First-principles data

Crystal	Symmetry	Case	Method	Remark	Result
SrCuTaS<sub>4</sub>	P2<sub>1</sub>/m	hole carriers	HSE06+SOC	-	Seebeck coefficient at 600 K (doping 1e+18 per cm³) 757 μV/K; Seebeck coefficient at 600 K (doping 1e+19 per cm³) 559 μV/K; Seebeck coefficient at 600 K (doping 1e+20 per cm³) 363 μV/K; Seebeck coefficient at 600 K (doping 1e+21 per cm³) 181 μV/K
NH4In(HPO3)2	P63mc	holes	r²SCAN+SOC	-	Seebeck coefficient at 600 K (doping 1e+18 per cm³) 702 μV/K; Seebeck coefficient at 600 K (doping 1e+19 per cm³) 503 μV/K; Seebeck coefficient at 600 K (doping 1e+20 per cm³) 305 μV/K; Seebeck coefficient at 600 K (doping 1e+21 per cm³) 111 μV/K
BiAlS<sub>3</sub>	P2<sub>1</sub>/c	hole carriers	HSE06+SOC	-	Seebeck coefficient at 600 K (doping 1e+18 per cm³) 710 μV/K; Seebeck coefficient at 600 K (doping 1e+19 per cm³) 513 μV/K; Seebeck coefficient at 600 K (doping 1e+20 per cm³) 320 μV/K; Seebeck coefficient at 600 K (doping 1e+21 per cm³) 147 μV/K
Tl2PbMo2O8	R-3m	electrons	HSE06+SOC	-	Seebeck coefficient at 600 K (doping 1e+18 per cm³) -673 μV/K; Seebeck coefficient at 600 K (doping 1e+19 per cm³) -475 μV/K; Seebeck coefficient at 600 K (doping 1e+20 per cm³) -277 μV/K; Seebeck coefficient at 600 K (doping 1e+21 per cm³) -90 μV/K
SrThBr6	Pmma	electrons	r²SCAN+SOC	The electrons are so heavy that they may hop rather than move in bands, which the calculation assumes	Seebeck coefficient at 600 K (doping 1e+18 per cm³) -770 μV/K; Seebeck coefficient at 600 K (doping 1e+19 per cm³) -572 μV/K; Seebeck coefficient at 600 K (doping 1e+20 per cm³) -373 μV/K; Seebeck coefficient at 600 K (doping 1e+21 per cm³) -172 μV/K
K<sub>3</sub>AuSe<sub>2</sub>	R-3c	mobile electrons	HSE06+SOC	-	Seebeck coefficient at 600 K (doping 1e+18 per cm³) -499 μV/K; Seebeck coefficient at 600 K (doping 1e+19 per cm³) -303 μV/K; Seebeck coefficient at 600 K (doping 1e+20 per cm³) -128 μV/K
A-type Pm<sub>2</sub>O<sub>3</sub>	-	hole carriers	r²SCAN+SOC	-	Seebeck coefficient at 600 K (doping 1e+18 per cm³) 801 μV/K; Seebeck coefficient at 600 K (doping 1e+19 per cm³) 603 μV/K; Seebeck coefficient at 600 K (doping 1e+20 per cm³) 409 μV/K; Seebeck coefficient at 600 K (doping 1e+21 per cm³) 235 μV/K
BiSbS<sub>3</sub>	Pnma	hole carriers	r²SCAN+SOC	The undoped crystal's own electrons and holes change the coefficient by 10 μV/K or more up to 10¹⁸ per cm³ at 900 K, and the second set's often at heavier doping and lower temperature too. Those values hang on the gap, and on giving electrons and holes the same relaxation time. r2SCAN usually makes a gap too narrow. HSE06 gives these bands a gap of 1.39 eV	Seebeck coefficient at 600 K (doping 1e+18 per cm³) 732 μV/K; Seebeck coefficient at 600 K (doping 1e+19 per cm³) 534 μV/K; Seebeck coefficient at 600 K (doping 1e+20 per cm³) 337 μV/K; Seebeck coefficient at 600 K (doping 1e+21 per cm³) 146 μV/K
NaCa<sub>2</sub>Si<sub>3</sub>O<sub>8</sub>(OH)	P-1	hole carriers	r²SCAN+SOC	The holes are so heavy that they may hop rather than move in bands, which the calculation assumes	Seebeck coefficient at 600 K (doping 1e+18 per cm³) 834 μV/K; Seebeck coefficient at 600 K (doping 1e+19 per cm³) 636 μV/K; Seebeck coefficient at 600 K (doping 1e+20 per cm³) 438 μV/K; Seebeck coefficient at 600 K (doping 1e+21 per cm³) 239 μV/K
Zn4Si2O7(OH)2·H2O	Imm2	electrons	HSE06+SOC	-	Seebeck coefficient at 600 K (doping 1e+18 per cm³) -476 μV/K; Seebeck coefficient at 600 K (doping 1e+19 per cm³) -281 μV/K; Seebeck coefficient at 600 K (doping 1e+20 per cm³) -112 μV/K
AgSbF<sub>6</sub>	Ia-3	hole carriers	r²SCAN+SOC	The holes are so heavy that they may hop rather than move in bands, which the calculation assumes	Seebeck coefficient at 600 K (doping 1e+18 per cm³) 836 μV/K; Seebeck coefficient at 600 K (doping 1e+19 per cm³) 638 μV/K; Seebeck coefficient at 600 K (doping 1e+20 per cm³) 440 μV/K; Seebeck coefficient at 600 K (doping 1e+21 per cm³) 241 μV/K
Cd2P3I	C2/c	electrons	HSE06+SOC	-	Seebeck coefficient at 600 K (doping 1e+18 per cm³) -490 μV/K; Seebeck coefficient at 600 K (doping 1e+19 per cm³) -296 μV/K; Seebeck coefficient at 600 K (doping 1e+20 per cm³) -129 μV/K; Seebeck coefficient at 600 K (doping 1e+21 per cm³) -66 μV/K
NiAs-type MgSe	-	mobile electrons	HSE06+SOC	-	Seebeck coefficient at 600 K (doping 1e+18 per cm³) -534 μV/K; Seebeck coefficient at 600 K (doping 1e+19 per cm³) -338 μV/K; Seebeck coefficient at 600 K (doping 1e+20 per cm³) -165 μV/K; Seebeck coefficient at 600 K (doping 1e+21 per cm³) -80 μV/K
Bi<sub>3</sub>O<sub>4</sub>F	P2/c	hole carriers	HSE06+SOC	-	Seebeck coefficient at 600 K (doping 1e+18 per cm³) 677 μV/K; Seebeck coefficient at 600 K (doping 1e+19 per cm³) 479 μV/K; Seebeck coefficient at 600 K (doping 1e+20 per cm³) 282 μV/K; Seebeck coefficient at 600 K (doping 1e+21 per cm³) 97 μV/K
tetragonal CsN<sub>3</sub>	I4/mcm	hole carriers	r²SCAN+SOC	The holes are so heavy that they may hop rather than move in bands, which the calculation assumes	Seebeck coefficient at 600 K (doping 1e+18 per cm³) 870 μV/K; Seebeck coefficient at 600 K (doping 1e+19 per cm³) 672 μV/K; Seebeck coefficient at 600 K (doping 1e+20 per cm³) 474 μV/K; Seebeck coefficient at 600 K (doping 1e+21 per cm³) 277 μV/K
LuBiO<sub>3</sub>	Pnma	hole carriers	HSE06+SOC	-	Seebeck coefficient at 600 K (doping 1e+18 per cm³) 675 μV/K; Seebeck coefficient at 600 K (doping 1e+19 per cm³) 477 μV/K; Seebeck coefficient at 600 K (doping 1e+20 per cm³) 284 μV/K; Seebeck coefficient at 600 K (doping 1e+21 per cm³) 127 μV/K
Ca<sub>4</sub>SbPO	I4mm	hole carriers	r²SCAN+SOC	-	Seebeck coefficient at 600 K (doping 1e+18 per cm³) 552 μV/K; Seebeck coefficient at 600 K (doping 1e+19 per cm³) 358 μV/K; Seebeck coefficient at 600 K (doping 1e+20 per cm³) 188 μV/K; Seebeck coefficient at 600 K (doping 1e+21 per cm³) 79 μV/K
Ge3F8	P21/c	holes	HSE06+SOC	-	Seebeck coefficient at 600 K (doping 1e+18 per cm³) 740 μV/K; Seebeck coefficient at 600 K (doping 1e+19 per cm³) 541 μV/K; Seebeck coefficient at 600 K (doping 1e+20 per cm³) 344 μV/K; Seebeck coefficient at 600 K (doping 1e+21 per cm³) 156 μV/K
YBiSe3	P21/m	electrons	r²SCAN+SOC	The undoped crystal's own electrons and holes change the coefficient by 10 μV/K or more up to 10¹⁸ per cm³ at 900 K, and the second set's often at heavier doping and lower temperature too. Those values hang on the gap, and on giving electrons and holes the same relaxation time. r2SCAN usually makes a gap too narrow. HSE06 gives these bands a gap of 1.04 eV	Seebeck coefficient at 600 K (doping 1e+18 per cm³) -533 μV/K; Seebeck coefficient at 600 K (doping 1e+19 per cm³) -337 μV/K; Seebeck coefficient at 600 K (doping 1e+20 per cm³) -161 μV/K; Seebeck coefficient at 600 K (doping 1e+21 per cm³) -41 μV/K
Sr<sub>5</sub>Sn<sub>2</sub>P<sub>6</sub>	Pbam	hole carriers	r²SCAN+SOC	The undoped crystal's own electrons and holes change the coefficient by 10 μV/K or more up to 10¹⁸ per cm³ at 600 K and up to 10¹⁹ at 900 K, and the second set's often at heavier doping and lower temperature too. Those values, of which some even have their sign reversed, hang on the gap, and on giving electrons and holes the same relaxation time. r2SCAN usually makes a gap too narrow. HSE06 gives these bands a gap of 1.02 eV	Seebeck coefficient at 600 K (doping 1e+18 per cm³) 604 μV/K; Seebeck coefficient at 600 K (doping 1e+19 per cm³) 424 μV/K; Seebeck coefficient at 600 K (doping 1e+20 per cm³) 226 μV/K; Seebeck coefficient at 600 K (doping 1e+21 per cm³) 53 μV/K
BaAgAs	P63/mmc	electrons	HSE06+SOC	-	Seebeck coefficient at 600 K (doping 1e+18 per cm³) -607 μV/K; Seebeck coefficient at 600 K (doping 1e+19 per cm³) -416 μV/K; Seebeck coefficient at 600 K (doping 1e+20 per cm³) -246 μV/K; Seebeck coefficient at 600 K (doping 1e+21 per cm³) -110 μV/K
Nb<sub>2</sub>P<sub>4</sub>O<sub>15</sub>	P2<sub>1</sub>	mobile electrons	r²SCAN+SOC	The electrons are so heavy that they may hop rather than move in bands, which the calculation assumes	Seebeck coefficient at 600 K (doping 1e+18 per cm³) -713 μV/K; Seebeck coefficient at 600 K (doping 1e+19 per cm³) -514 μV/K; Seebeck coefficient at 600 K (doping 1e+20 per cm³) -315 μV/K; Seebeck coefficient at 600 K (doping 1e+21 per cm³) -111 μV/K
NaLaMgWO6	C2/m	electrons	r²SCAN+SOC	-	Seebeck coefficient at 600 K (doping 1e+18 per cm³) -672 μV/K; Seebeck coefficient at 600 K (doping 1e+19 per cm³) -474 μV/K; Seebeck coefficient at 600 K (doping 1e+20 per cm³) -277 μV/K; Seebeck coefficient at 600 K (doping 1e+21 per cm³) -101 μV/K
YAuSn	P6<sub>3</sub>mc	hole carriers	HSE06+SOC	-	Seebeck coefficient at 600 K (doping 1e+18 per cm³) -20 μV/K; Seebeck coefficient at 600 K (doping 1e+19 per cm³) -19 μV/K; Seebeck coefficient at 600 K (doping 1e+20 per cm³) -12 μV/K; Seebeck coefficient at 600 K (doping 1e+21 per cm³) 11 μV/K
ZnZrNb<sub>2</sub>O<sub>8</sub>	P2	hole carriers	r²SCAN+SOC	-	Seebeck coefficient at 600 K (doping 1e+18 per cm³) 794 μV/K; Seebeck coefficient at 600 K (doping 1e+19 per cm³) 596 μV/K; Seebeck coefficient at 600 K (doping 1e+20 per cm³) 398 μV/K; Seebeck coefficient at 600 K (doping 1e+21 per cm³) 204 μV/K
MgCd2O3	Cmc21	holes	HSE06+SOC	-	Seebeck coefficient at 600 K (doping 1e+18 per cm³) 795 μV/K; Seebeck coefficient at 600 K (doping 1e+19 per cm³) 596 μV/K; Seebeck coefficient at 600 K (doping 1e+20 per cm³) 400 μV/K; Seebeck coefficient at 600 K (doping 1e+21 per cm³) 217 μV/K
orthorhombic WO<sub>3</sub>	Pbcn	mobile electrons	HSE06+SOC	-	Seebeck coefficient at 600 K (doping 1e+18 per cm³) -596 μV/K; Seebeck coefficient at 600 K (doping 1e+19 per cm³) -399 μV/K; Seebeck coefficient at 600 K (doping 1e+20 per cm³) -208 μV/K; Seebeck coefficient at 600 K (doping 1e+21 per cm³) -54 μV/K
Ag<sub>2</sub>SnTe<sub>2</sub>S	Cmc2<sub>1</sub>	hole carriers	r²SCAN+SOC	The undoped crystal's own electrons and holes change the coefficient by 10 μV/K or more up to 10¹⁹ per cm³ at 300 K, up to 10²⁰ at 600 K and up to 10²⁰ at 900 K, and the second set's often at heavier doping and lower temperature too. Those values, of which some even have their sign reversed, hang on the gap, and on giving electrons and holes the same relaxation time. r2SCAN usually makes a gap too narrow. HSE06 gives these bands a gap of 0.52 eV	Seebeck coefficient at 600 K (doping 1e+18 per cm³) -105 μV/K; Seebeck coefficient at 600 K (doping 1e+19 per cm³) 29 μV/K; Seebeck coefficient at 600 K (doping 1e+20 per cm³) 248 μV/K; Seebeck coefficient at 600 K (doping 1e+21 per cm³) 83 μV/K
MgCd<sub>4</sub>S<sub>5</sub>	I-4	mobile electrons	HSE06+SOC	-	Seebeck coefficient at 600 K (doping 1e+18 per cm³) -380 μV/K; Seebeck coefficient at 600 K (doping 1e+19 per cm³) -192 μV/K; Seebeck coefficient at 600 K (doping 1e+20 per cm³) -61 μV/K
GaTaO<sub>4</sub>	Cmmm	hole carriers	r²SCAN+SOC	-	Seebeck coefficient at 600 K (doping 1e+18 per cm³) 662 μV/K; Seebeck coefficient at 600 K (doping 1e+19 per cm³) 464 μV/K; Seebeck coefficient at 600 K (doping 1e+20 per cm³) 271 μV/K; Seebeck coefficient at 600 K (doping 1e+21 per cm³) 110 μV/K
Ag<sub>2</sub>Si<sub>2</sub>O<sub>5</sub>	Pbcn	mobile electrons	HSE06+SOC	-	Seebeck coefficient at 600 K (doping 1e+18 per cm³) -522 μV/K; Seebeck coefficient at 600 K (doping 1e+19 per cm³) -326 μV/K; Seebeck coefficient at 600 K (doping 1e+20 per cm³) -145 μV/K; Seebeck coefficient at 600 K (doping 1e+21 per cm³) -41 μV/K
layered perovskite Ca<sub>3</sub>Ti<sub>2</sub>O<sub>7</sub>	-	hole carriers	HSE06+SOC	The holes are so heavy that they may hop rather than move in bands, which the calculation assumes	Seebeck coefficient at 600 K (doping 1e+18 per cm³) 849 μV/K; Seebeck coefficient at 600 K (doping 1e+19 per cm³) 650 μV/K; Seebeck coefficient at 600 K (doping 1e+20 per cm³) 452 μV/K; Seebeck coefficient at 600 K (doping 1e+21 per cm³) 253 μV/K